NiGa [No. 221], (100) cleavage, cleaved between atomic layers 1.44 Å apart, one surface Ga-terminated and the other Ni-terminated | r²SCAN (remark: r2SCAN probably overstates the clean faces' magnetism) | traction (at a rigid opening of 0.15 Å) 11.7 GPa | traction (at a rigid opening of 0.3 Å) 18.3 GPa | traction (at a rigid opening of 0.45 Å) 22.3 GPa | traction (at a rigid opening of 0.6 Å) 24.0 GPa | traction (at a rigid opening of 0.65 Å) 24.1 GPa | traction (at a rigid opening of 0.8 Å) 23.6 GPa
MoSi2 [I4/mmm], cleavage through a sheet of Ge on Si sites in the (001) plane, C11b structure, 2.44 Ge per nm² or 1 per 4 primitive cells of the plane, neutral cell, cut between atomic planes 1.33 Å apart, with Si outermost on both sides | r²SCAN | traction (at a rigid opening of 0.25 Å) 25.9 GPa | traction (at a rigid opening of 0.45 Å) 32.7 GPa | traction (at a rigid opening of 0.58 Å) 33.6 GPa | traction (at a rigid opening of 0.65 Å) 33.4 GPa | traction (at a rigid opening of 0.9 Å) 30.1 GPa | traction (at a rigid opening of 1.4 Å) 17.2 GPa
Rh [No. 225], (111) cleavage through a layer of interstitial F, F coverage 4.0 atoms nm⁻² or 1 per 4 primitive 1×1 cells, no net cell charge, cleavage through a 2.19 Å interlayer gap | r²SCAN (remark: r2SCAN probably overstates the clean faces' magnetism) | traction (at a rigid opening of 2.2 Å) 2.07 GPa
TiN [Fm-3m], cleavage through a sheet of Cr on Ti sites in the (100) plane, 2.79 Cr per nm² or 1 per 4 primitive cells of the plane, neutral cell, cut between atomic planes 2.12 Å apart, with Ti and N outermost on both sides | r²SCAN | traction (at a rigid opening of 2.2 Å) 2.45 GPa
Ir [No. 225], (111) cleavage through a layer of substitutional Cr on Ir sites, Cr coverage 3.91 atoms nm⁻² or 1 per 4 primitive 1×1 cells, no net cell charge, cleavage through a 2.22 Å interlayer gap | r²SCAN (remark: r2SCAN probably overstates the clean faces' magnetism) | traction (at a rigid opening of 0.25 Å) 36.3 GPa | traction (at a rigid opening of 0.45 Å) 42.4 GPa | traction (at a rigid opening of 0.65 Å) 39.5 GPa | traction (at a rigid opening of 0.9 Å) 31.7 GPa | traction (at a rigid opening of 1.4 Å) 16.4 GPa | traction (at a rigid opening of 2.2 Å) 4.72 GPa
P [No. 64], (001) cleavage, orthorhombic black-P structure with a < c < b, separation of the cut planes 0.76 Å | r2SCAN+rVV10 | traction (at a rigid opening of 0.15 Å) 4.21 GPa | traction (at a rigid opening of 0.3 Å) 7.66 GPa | traction (at a rigid opening of 0.45 Å) 10.2 GPa | traction (at a rigid opening of 0.6 Å) 11.5 GPa | traction (at a rigid opening of 0.75 Å) 11.9 GPa | traction (at a rigid opening of 0.8 Å) 11.9 GPa
Ru [No. 194], (0001) cleavage through a layer of substitutional Cr on Ru sites, Cr coverage 3.95 atoms nm⁻² or 1 per 4 primitive 1×1 cells, no net cell charge, cleavage through a 2.13 Å interlayer gap | r²SCAN (remark: r2SCAN probably overstates the clean faces' magnetism) | traction (at a rigid opening of 2.2 Å) 7.74 GPa
Ti2AlC [P63/mmc], cleavage on the (11-20) plane, MAX-phase structure, cut between atomic planes 1.53 Å apart, with Ti, Al and C outermost on both sides | r²SCAN (remark: r2SCAN probably overstates the clean faces' magnetism) | traction (at a rigid opening of 0.15 Å) 17.8 GPa | traction (at a rigid opening of 0.3 Å) 28.5 GPa | traction (at a rigid opening of 0.45 Å) 34.0 GPa | traction (at a rigid opening of 0.6 Å) 35.7 GPa | traction (at a rigid opening of 0.8 Å) 34.2 GPa | traction (at a rigid opening of 1.05 Å) 29.1 GPa
Ti [No. 194], (10-11) cleavage, cut across the 1.86 Å interlayer gap | r²SCAN (remark: in r2SCAN the structure is unstable, or nearly so, even before it's strained; r2SCAN probably overstates the clean faces' magnetism) | traction (at a rigid opening of 1.4 Å) 17.2 GPa | traction (at a rigid opening of 1.9 Å) 12.6 GPa | traction (at a rigid opening of 2.6 Å) 6.85 GPa | traction (at a rigid opening of 3.6 Å) 1.91 GPa
CeO2 [Fm-3m], cleavage on the (110) plane, fluorite-type structure, cut between atomic planes 1.92 Å apart, with Ce and O outermost on both sides | r²SCAN | traction (at a rigid opening of 1.05 Å) 14.9 GPa | traction (at a rigid opening of 1.4 Å) 10.4 GPa | traction (at a rigid opening of 1.9 Å) 5.67 GPa | traction (at a rigid opening of 2.6 Å) 2.29 GPa | traction (at a rigid opening of 3.6 Å) 0.54 GPa
TiSi [No. 62], (101) cleavage, FeB type structure in the b < c < a setting, separation across a 0.38 Å gap, Ti/Ti terminations | r²SCAN (remark: r2SCAN probably overstates the clean faces' magnetism) | traction (at a rigid opening of 1.4 Å) 18.2 GPa | traction (at a rigid opening of 1.9 Å) 9.70 GPa | traction (at a rigid opening of 2.6 Å) 4.79 GPa | traction (at a rigid opening of 3.6 Å) 1.92 GPa
Co [No. 194], (0001) cleavage through a layer of substitutional Ta on Co sites, Ta coverage 4.78 atoms nm⁻² or 1 per 4 primitive 1×1 cells, no net cell charge, cleavage through a 1.98 Å interlayer gap | PBEsol | traction (at a rigid opening of 2.2 Å) 6.50 GPa
SiO2 [P41212], cleavage on the (001) plane, α-cristobalite structure, cut between atomic planes 0.79 Å apart, with O outermost on both sides | r²SCAN | traction (at a rigid opening of 0.15 Å) 30.4 GPa | traction (at a rigid opening of 0.3 Å) 44.8 GPa | traction (at a rigid opening of 0.45 Å) 49.2 GPa | traction (at a rigid opening of 0.6 Å) 47.8 GPa | traction (at a rigid opening of 0.8 Å) 41.7 GPa | traction (at a rigid opening of 1.05 Å) 32.0 GPa
CoSi2 [No. 225], (111) cleavage through a layer of substitutional S on Si sites, fluorite-type structure, 2.05 S per nm² (1 per 4 primitive surface cells), charge-neutral cell, cleaved between atomic planes 1.53 Å apart, Si-terminated on both sides | r²SCAN | traction (at a rigid opening of 2.2 Å) 1.61 GPa